First-principles data

(11$\bar{2}$0) GeSiCSn surface (space group R3m, #160), 7.4 Å film / WC / electron affinity: 4.3 eV